DFT results

Calculations on a (010)-oriented surface of iridium palladium silicide IrPdSi2 (Pmc21) (12.1 Å thick layer) with MACE-MPA-0 (machine-learned potential) yield a surface energy of 1.82 J/m².